Calculated properties

Formula; System; Theory; Remark; Result
V_Zn + H near the interface of an amorphous Al₂O₃ film on amorphous InGaZn₄O₇; within non-crystalline InGaZn₄O₇, 2.4 Å from interface no. 1; HSE06; "one site in one model; a metastable level; this method missed its lab check"; trap energy ET − EV for the +1/0 transition, with respect to the a-InGaZn₄O₇ valence band 1.21 eV
oxygen vacancy with incorporated hydrogen near the interface between amorphous HfO₂ and the amorphous InGaZn₄O₇ beneath it; within non-crystalline InGaZn₄O₇, 1.8 Å from interface no. 1; HISS; "one site in one model; a metastable level in HSE06; the glass itself may hold the carrier; the passivant doesn't stay bonded at the defect; includes a wider rearrangement of the stack; the same calculation in HSE06 missed its lab check"; trap energy ET − EV for the +2/+1 transition, with respect to the a-InGaZn₄O₇ valence band 3.12 eV